* germanium (100)-(2×1) surface whose dimers each carry one OH and one H, with OH always on the same side of the row, etch step (*Ge)2(*GeH)Ge(OH) + HF(g) + H2O(g) → (*Ge)(*GeH)GeF(OH) + *GeH + H2O(g) (HF breaking the Ge-Ge back bond, with H2O as the proton's relay), at the Ge (initially O 1.80 Å, Ge 2.44/2.45/2.52 Å) where the 2.44 Å bond breaks, 1.28 nm² cell area: r2SCAN+rVV10 Ge-F distance at the transition state (a bond that the reaction forms) 1.84 Å, O-H distance at the transition state (a bond that the reaction forms) 1.00 Å, Ge-H distance at the transition state (a bond that the reaction forms) 1.85 Å, scissile F–H bond length in the transition structure 1.52 Å, scissile O–H bond length in the transition structure 1.20 Å, TS bond distance of the Ge–Ge bond cleaved in the reaction 3.48 Å